We ran r²SCAN+U on the (11-2) surface of La2MgMnO6 [P21/c] and found that its VBM depth below vacuum is 6.2 eV. We ran DFT-HSE06 on CuNbSe2 [Pnnm] and found that its calculated smallest direct band-gap energy Eg,dir is 0.89 eV and its calculated SOC-corrected band gap is 0.22 eV. When monoclinic Ag₆Be₃SnMoSiTe₁₂ [No. 8] is calculated with r²SCAN+rVV10, the volume per atom is 29 Å³/atom. When trigonal Hf₃GaB₃Sb₂ [No. 150] is calculated with DFT-PBEsol, the shear modulus of elasticity is 48 GPa and the Young's modulus (Y) is 124 GPa. We ran DFT-r2SCAN on tetragonal ScAu₂Ga [No. 123] and found that its magnetization M is 0.0 Bohr magnetons per atom. We ran r²SCAN+rVV10 on cubic Os₂TiSi [No. 225] and found that its volume per atom is 13 Å³/atom. We ran DFT-r2SCAN on CoScO₃ perovskite (010) (without spin polarization) (remark: may be polar) and found that its surface energy is 2.3 J m⁻². We ran r²SCAN+U+rVV10 on orthorhombic Fe₂O(NO₃)₄ [No. 43] and found that its crystallographic density Dx is 2.66 g/cm3 and its energy relative to competing phases is 22 meV atom⁻¹. We ran DFT-r2SCAN on cubic ScIr₂Al [No. 225] and found that its shear modulus of elasticity is 120 GPa and its Young's modulus (Y) is 303 GPa. We ran DFT-HSE06 on tetragonal CdBe₄Te₅ [No. 119] and found that its calculated smallest direct band-gap energy Eg,dir is 2.48 eV and its calculated SOC-corrected band gap is 2.20 eV. We ran DFT-r2SCAN on orthorhombic LiAgZn₁₄ [No. 38] and found that its mean formation energy of a set of vacancies is 0.10 eV. When trigonal Al₅Si₄C₄N₅ [No. 156] is calculated with r²SCAN+rVV10, the formation energy is -1.0 eV atom⁻¹. When cubic Rb₂AgTbCl₆ [No. 225] is calculated with r²SCAN+rVV10, the volume per atom is 30 Å³/atom. We ran DFT-HSE06 on triclinic Y₇Cu₁₆ZnO₃₂ [No. 1] (remark: the magnetic order is undecided) and found that its maximum magnetic moment on an individual atom is 0.71 Bohr magnetons, its net magnetization is 0.14 T and its E(lowest non-FM order) − E(FM) is -1 meV per magnetic atom. We ran r²SCAN+U on tetragonal Cu₂Mg₅NiO₈ [No. 123] and found that its crystallographic density Dx is 4.88 g/cm3, its energy relative to competing phases is 49 meV atom⁻¹ and its electronic density of states at the Fermi level N(EF) is 0.11 per eV per atom. We ran DFT-r2SCAN on Ti2WC3 [P63/mmc] and found that its volume per atom is 10 Å³/atom.